Computed values

Q: What does B2GP-PLYP-D3(BJ)//ωB97X-D3(BJ) give for the gas-phase ion-pair formation e⁻ + MoCl4(thf)2 → MoCl3(thf)2⁺ + Cl⁻ + e⁻ (thf: tetrahydrofuran) (remark: not checked against measurements)?
A: The thermodynamic threshold (T = 0 K) is 5.65 eV.

Task: estimate the HSE06 hybrid DFT result for the point defect W_Ga in cubic GaAs (charge 0, spin 1/2, about D2d symmetry, nucleus: Ga with 4 As at 2.45 to 2.47 Å, 4.02 Å from the atom with the most spin, mean of 8 alike) (remark: the ground state is unsure; the isotropic part lacks core polarization).
Answer: principal value of A(⁶⁹Ga) closest to zero 12.6 MHz, middle principal value of A(⁶⁹Ga) by magnitude 13.1 MHz and gallium-69 hyperfine parameter along the principal axis of strongest coupling 17.0 MHz

Q: What does PBEsol ΔSCF on r2SCAN+rVV10 geometries give for an I atom (bonded to Ga; accepting an H bond from O; one of 3 alike) of intact adsorbed GaI3 on α-cristobalite SiO2(101) surface with 4.9 single silanol groups per nm² (adsorbed at an areal density of 0.61/nm²) (remark: its lab check passed, but had no case like this)?
A: The I 3d5/2 binding energy (referenced to the vacuum level of the adsorbate-free surface, calibrated to one measured line) is 625.60 eV.

Task: estimate the RPBE//rev-vdW-DF2 result for the reaction Mo(PhMe)2* → Mo(PhMe)* + PhMe* on Mo(110) precovered with 9.1 NH per nm² (slab cell with a surface area of 1.75 nm²) (remark: the layer has a lower arrangement that the search missed; the path may rise further; any barrier to entering the layer is left out; only an estimate, as no saddle converged).
Answer: transition-state energy referenced to the vapor-phase reactant 2.31 eV

Q: What does DFT (PBEsol) give for La/Sb co-substituted rutile TiO2 (1 La and 1 Sb per 16 f.u., each replacing one Ti) (lowest-energy configuration found, relaxed to zero stress, space group P1, parent rutile axes with a ≤ b) (remark: the same calculation in r2SCAN+rVV10 missed its lab check; the rutile cell is partly reconstructed; the rutile cell can't hold a distortion that may lower it; the cell is polar, so this may be a frozen ferroelectric's response; undoped rutile TiO2 comes out much too soft)?
A: The ω_soft (E ∥ a) is 68 cm-1, the wavenumber of the soft transverse optical phonon polarised along b is 68 cm-1, the soft-mode frequency along the c axis is 56 cm-1, the Δε_soft/ε_ion along a is 0.09, the soft-mode fraction of the ionic dielectric constant along b is 0.19 and the fractional soft-mode contribution to ε_ion along c is 0.16.

Task: estimate the r2SCAN+rVV10 result for the ligand transfer F* + Ga(NMe2)3 → NMe2* + GaF(NMe2)2, which hands NMe2 to a top Al atom (originally bonded to 2 O and 2 F) on fluorinated α-phase Al2O3(0001) with 10.2 F per square nanometre (1.37 nm² slab cell) (remark: the starting site has a lower form).
Answer: equilibrium length of the newly formed N-Al bond in the optimized product structure 1.74 angstrom

Q: What does HSE06 ΔSCF on r2SCAN+rVV10 geometries give for a Cl atom (bonded to Ta of the surface) of reacted SiH2Cl2 (split into ClH2Si (on O) and Cl (on Ta)) on a-Ta2O5 (4.7 OH/nm²) (adsorbed at an areal density of 0.79/nm²) (remark: its lab check passed, but had no case like this; one small patch, and a learned potential made the glass; the surface is metastable, as it has a lower form; other products may be lower)?
A: The Cl 2p3/2 binding energy (referenced to the vacuum level of the adsorbate-free surface, calibrated to one measured line) is 202.64 eV.

Q: What does LAK with a full core hole on r2SCAN geometries give for an O atom (neighbours Zn at 1.96 Å (which has 4 O), Zn at 1.98 Å (4 O), Zn at 2.13 Å (4 O), In at 2.17 Å (5 O); 2.84 Å from the defect) at an O vacancy (charge 0; the missing O was bonded to 4 Zn; nearest metals Zn at 1.7 Å, Zn at 1.9 Å, Zn at 2.1 Å, Zn at 2.8 Å and Zn at 2.9 Å) in amorphous oxide of In and Zn in the atomic ratio 1:5 (broadening = 1 eV, energy calibrated to expt. ZnO peak) (remark: such values missed their lab check; a learned potential made the glass; it may ionize in a larger cell)?
A: The energy position of peak 5 of 5 in the O K-edge X-ray absorption near-edge structure is 547.2 eV.